First-principles data

With r²SCAN+rVV10, we obtain for an m-Hf₀.₅Zr₀.₅O₂ (111) slab in vacuum (P21/c, 3 cation layers) (Hf and Zr in alternate planes, with 4 H2O taken up on each face per 49 Å² cell) (remark: not checked against measurements; sensitive to the arrangement of H) an average net cation charge from Bader analysis in cation layer 1, counted from the termination with the higher vacuum level of 2.67 e, an average net cation charge from Bader analysis in cation layer 2, counted from the termination with the higher vacuum level of 2.67 e and an average net cation charge from Bader analysis in cation layer 3, counted from the termination with the higher vacuum level of 2.67 e. With r²SCAN+rVV10, we obtain for an unsupported 6-cation-layer (010) slab cleaved from ferroelectric o-HfO₂ (Pca21) (polar axis c, with 2 NH3 taken up on each face per 26 Å² cell) (remark: not checked against measurements) an avg. cation Bader charge, cation layer no. 1 from surface, avg. of both faces of 2.63 e, an avg. cation Bader charge, cation layer no. 2 from surface, avg. of both faces of 2.66 e and an avg. cation Bader charge, cation layer no. 3 from surface, avg. of both faces of 2.66 e. With r²SCAN+rVV10, we obtain for an unsupported 8-cation-layer (111) slab cleaved from ferroelectric o-ZrO₂ (Pca21) (polar axis c, bare) (remark: not checked against measurements) a mean Bader charge of the cations in cation layer 1 from the face the polarization points toward of 2.64 e, a mean Bader charge of the cations in cation layer 2 from the face the polarization points toward of 2.68 e, a mean Bader charge of the cations in cation layer 3 from the face the polarization points toward of 2.68 e, a mean Bader charge of the cations in cation layer 4 from the face the polarization points toward of 2.68 e, a mean Bader charge of the cations in cation layer 5 from the face the polarization points toward of 2.68 e and a mean Bader charge of the cations in cation layer 6 from the face the polarization points toward of 2.68 e.